First-principles data

## a 4-layer stack of MoSe2 in AbA BcB CaC AbA stacking, sites lettered from the bottom, anions in capitals
optB86b-vdW results
remark: not checked against measurements
separation of the closest atomic planes of layers 1 and 2 (numbered bottom to top): 3.167 Å
separation of the closest atomic planes of layers 2 and 3 (numbered bottom to top): 3.167 Å
separation of the closest atomic planes of layers 3 and 4 (numbered bottom to top): 3.167 Å